DFT results

transition-state theory on rev-vdW-DF2//r²SCAN+rVV10 run on bare tetragonal W2N(001), of the β-Mo2N type, reaction SiMe3(NMe2) → SiMe3* + NMe2* (SiMe3(NMe2) = (dimethylamino)trimethylsilane), A = 1.46 nm², P = 10 Pa (remark: this method missed its lab check on sticking probabilities; a lower path may exist; a structure isn't fully relaxed; its electronic state is in doubt; the slab has a lower form; with estimated vibrations) finished: base-10 logarithm of the unimolecular rate constant from the adsorbed state in s⁻¹ at 250 °C = 4.6
transition-state theory on optB88-vdW//r²SCAN+rVV10 run on clean Ru(0001) surface, reaction [CH3O3S]* + Ru(EtCp)2 → EtCp* + [CH3O3S]Ru(EtCp)* (Ru(EtCp)2 = bis(ethylcyclopentadienyl)ruthenium) at a full inhibitor layer of methanesulfonic acid (bound by MeSO3H → CH3SO3* + ½ H2; 5.7 per nm²), less one molecule per cell,, A = 1.57 nm², P = 10 Pa (remark: not checked against measurements; from a constrained structure, not a true saddle; with estimated vibrations) finished: base-10 logarithm of the unimolecular rate constant from the adsorbed state in s⁻¹ at 250 °C = -51.7
transition-state theory on optB88-vdW//r²SCAN+rVV10 run on bare TiN(100) slab, reaction CF3C2H4SH → C3H4F3S* + H* (by S-H scission, with the H going to the surface's N), A = 1.16 nm², P = 10 Pa (remark: r2SCAN+rVV10 missed its lab check on sticking probabilities; with estimated vibrations) finished: base-10 logarithm of the unimolecular rate constant from the adsorbed state in s⁻¹ at 250 °C = 12.0
transition-state theory on optB88-vdW//r²SCAN+rVV10 run on clean Cu(111) surface, reaction Hf(NMe2)4 → Hf(NMe2)3* + NMe2* (Hf(NMe2)4 = tetrakis(dimethylamido)hafnium) at a full inhibitor layer of 1,3-dimethylimidazol-2-ylidene (bound by IMe → C5H7N2* + ½ H2; 3.4 per nm²), A = 1.48 nm², P = 10 Pa (remark: not checked against measurements; from a constrained structure, not a true saddle; the inhibitors move aside, over an unknown barrier; with estimated vibrations) finished: base-10 logarithm of the unimolecular rate constant from the adsorbed state in s⁻¹ at 250 °C = -27.3